Ga32As8P23N [I222] by r2SCANh => magnetic moment 0.00 μB/atom
H-type La₂Si₂O₇ by r2SCAN meta-GGA => incompressibility 89 GPa
La₂Mo₃O₁₂ [C2/c, no. 15] by the study of doping limits (r2SCAN, against HSE06's band edges) => p-type pinning energy relative to the VBM 2.53 eV
Mn2TiO6 [P42/mnm], neutral O vacancy, O-rich by r2SCAN meta-GGA => formation energy E_f 2.68 eV